crystal & case & functional & remark & defect relaxation volume in charge state +2 at E$_F$ = E$_{VBM}$ [Å3] & relaxation volume in charge state +2 with the Fermi level at the conduction band minimum [Å3] & rate of change of the formation energy with equibiaxial tensile strain in (001), charge +2, Fermi level at the top of the valence band [meV/%] & dE_f/dε for uniaxial stress ∥ [110] (ε > 0 in tension, q = +2, E$_F$ = E$_{VBM}$, min. over orientations) [meV/%] & maximum strain derivative of the defect formation energy over orientations, uniaxial tension along [110], charge state +2, Fermi level at the VBM [meV/%] \\
\hline
3C-SiC & silicon self-interstitial, minimum-energy configuration at every charge state & DD-r²SCAN & the spin is unsure; not checked against measurements & 8.2 & 7.6 & -163 & -94 & -79 \\